the reaction CHCCHC* → 2 CHC* on Ni/Si-terminated NiSi(010) (axes b < a < c) by rev-vdW-DF2 (remark: the surface itself rearranges) -> d(C–C) at the saddle point for the bond being cleaved 2.35 Å, magnitude of the imaginary frequency at the transition state in the rigid-slab approximation 326 cm⁻¹, net QTAIM charge on the adsorbate in the transition state -2.53 e, ZPVE correction to the forward barrier height -0.10 eV
adsorbed I atom on the Si-terminated (112) surface of tetragonal MoSi₂ carrying 4.0 preadsorbed N(CH₃)₂ per nm², in-plane cell area 1.24 nm² by rev-vdW-DF2 -> shortest I-Si distance (adsorbate I, surface Si) 2.61 Å
C (Fd-3m), hydrogen interstitial neighboring an aluminum substitutional (Hᵢ–Al_C), M_tot = 1 μ_B at q = -1, M_tot = 0 μ_B at q = -2 by r2SCAN meta-GGA (remark: the pair isn't bound at some charges; such values missed their lab check) -> emission linewidth at 0 K for hole capture by the -2 charge state 0.26 eV
alpha-Al₂O₃, aluminum-site germanium neighboring aluminum-site germanium (Ge_Al–Ge_Al), most stable geometry for each charge state by r2SCAN meta-GGA (remark: the pair may not be bound; not checked against measurements) -> defect relaxation volume in charge state +2 at EF = E_VBM 4.4 Å^3, relaxation volume for q = +2, EF at the CBM 20.3 Å^3, dΔE_f/dε for (001) in-plane biaxial strain (positive in tension), q = +2, εF = 0 at the VBM 52 meV/%, strain derivative of the defect formation energy for uniaxial stress along [100] (tensile strain positive), charge state +2, EF at the VBM, minimum over defect orientations 18 meV/%, strain coefficient of the formation energy (tension positive) for uniaxial loading along [100] with free lateral relaxation, most positive over orientations, charge +2, Fermi level at EV 19 meV/%
interstitial H near the interface of amorphous Al2O3 on bixbyite In2O3(001), 2.3 Å into the bixbyite In2O3 from interface 1, bonded to 1 O at charge +1, bonded to 2 In at charge -1 by HSE06 hybrid DFT (remark: one site in one model; a metastable level; its depth differs with its charge; this method missed its lab check) -> position of the 0/-1 defect level above the bixbyite In₂O₃ valence band maximum 1.57 eV, transition level below conduction band of bixbyite In2O3 (0/-1) 1.03 eV, 0/-1 trap level above the valence band edge of amorphous Al₂O₃ 1.72 eV, (0/-1) charge transition level below the CBM of amorphous Al₂O₃ 3.71 eV
single adatom of Ag at a step of type A (square microfacet) on Pd(111) by transition-state theory on PBEsol (remark: the same calculation in r2SCAN+rVV10 missed its lab check on barriers) -> Γ_hop per path for step descent at 25 °C 46000 s⁻¹, Γ_hop per path for step descent at 100 °C 1.5e+06 s⁻¹, Γ_hop per path for step descent at 250 °C 7.9e+07 s⁻¹, Γ_hop per path for step descent at 400 °C 7.1e+08 s⁻¹
H-covered 4H-SiC(11-20), reaction SiH4(g) + H* → SiH3* + H2(g) (exchange with a surface group; the molecule's Si atom gives one of its own H atoms to the leaving group, and takes the surface's) at a surface Si atom, 1.07 nm² cell by HSE06-D3(BJ)//r2SCAN+rVV10 with a ωB97M-V cluster correction (remark: not checked against measurements) -> initial-state adsorption energy ΔE_ads (negative if energetically favourable) -0.25 eV, E(separated products) − E(separated reactants) 0.18 eV, ΔE (separated reactants → adsorbed products, before desorption) 0.18 eV, E_des of the gas-phase product 0.01 eV
polar orthorhombic HfO₂ (Pca2₁), hydrogen interstitial neighboring hafnium-site tantalum (Hᵢ–Ta_Hf), charge -1, spin 1/2, about C1 symmetry, nucleus: Ta with 1 H at 1.82 Å and 7 O at 2.02 to 2.73 Å, part of the defect and with the most spin by DD-PBE0 on HSE06 geometries (remark: transition-metal guests' couplings missed their lab check; much of the isotropic part may be the PAW potential's error; the PAW potential made test molecules' isotropic parts too large; the electron may be partly the host's own; the orbital term is left out, and may be large; the isotropic part lacks core polarization) -> ¹⁸¹Ta isotropic hyperfine constant a -409 MHz
CH₃CH(CH)N on the Co/Si-terminated (110) surface of CoSi₂ by rev-vdW-DF2 -> shortest C-Si distance (adsorbate C, surface Si) 1.95 Å, shortest N-Si distance (adsorbate N, surface Si) 1.78 Å, max. C-H bond length (adsorbate) 1.11 Å, longest intra-adsorbate C-C bond length 1.57 Å, C–N bond length in the adsorbate 1.48 Å
Si₂N₂O (Cmc2₁), oxygen-on-nitrogen antisite defect neighboring silicon-site boron (O_N–B_Si), most stable geometry for each charge state by HSE06 hybrid DFT (remark: not checked against measurements) -> defect relaxation volume in charge state +1 at EF = E_VBM -7.6 Å^3, relaxation volume for q = +1, EF at the CBM 1.7 Å^3
wurtzite GaN, gallium monovacancy neighboring nitrogen-site sulfur (V_Ga–S_N), charge +1, spin 3/2, about C3v symmetry, nucleus: Ga with 3 N at 1.92 to 1.93 Å and 1 S at 2.29 Å, 3.32 Å from the atom with the most spin, mean of 3 alike by HSE06 hybrid DFT (remark: the ground state is unsure; the isotropic part lacks core polarization) -> gallium-69 contact hyperfine constant 0.11 MHz, b(⁶⁹Ga) (axial hf term, A∥ = a + 2b) 0.96 MHz
zinc-blende ZnS (F-43m), P on S's site, net spin 0 μB at charge +1 and 1 μB at charge 0 by DD-r2SCAN (remark: a lower electronic state was found; one vibration describes it poorly; such barriers missed their lab check, and real ones can be far lower) -> classical hole-capture energy barrier from the crossing of the configuration-coordinate curves, initial charge 0 0.07 eV
F-for-O substitution in amorphous Ga-Zn oxide with 5 Ga to every 1 Zn, 3-fold O site, pre-defect bonds to Ga of 1.79/1.88/1.91 Å by HISS (remark: a learned potential made the glass; not checked against measurements; one site in one model; one of its charges may have a lower form; it settled at another place or with other bonds) -> charge-state transition level (+/-) under the CBM 0.71 eV
elementary reaction Si₂Cl₆* → SiCl₂SiCl₃* + Cl* on the Si-terminated (111) surface of C54-phase TiSi₂ at a preadsorbed F coverage of 13.2 nm⁻², in-plane cell area 1.36 nm² by harmonic transition-state theory on rev-vdW-DF2 (remark: this method missed its lab check on clean surfaces' barriers; the layer has a lower arrangement that the search missed; the surface itself rearranges; counts from the reactant's rearranged layer; the top may be too high, as its layer is in a higher form than the reactant's; the search may have missed a lower arrangement of the layer; may include a further rebuilding of the surface; the layer is metastable; the barrier may be too low, as DFT didn't follow the whole path; may be too fast, as any rise to the separated fragments isn't counted) -> log10 of the probability of reaction per impinging gas molecule at 300 °C, provided the layer does not block it -11.8
amorphous oxide of Ga and Zn in the atomic ratio 1:2, O atom (bonded to 1 Ga and 3 Zn at 1.85 to 2.15 Å), sample 3, generated by quenching, no defect introduced by HSE06 on r2SCAN geometries (remark: such values missed their lab check; a learned potential made the glass) -> C_Q (e²qQ/h) of ¹⁷O -2.68 MHz
Ga₂O₃(010) (β phase, bare surface), reaction Ga* + Hacnac(g) → Ga(acnac)* + H* (on O) (acnac = 4-iminopent-2-en-2-olate) at a top Ga atom (originally bonded to 3 O), surface area of 1.37 nm² per cell by RPBE//r2SCAN+rVV10 (remark: not checked against measurements; the surface is metastable, as it has a lower form) -> energy of reaction for ligand uptake -2.35 eV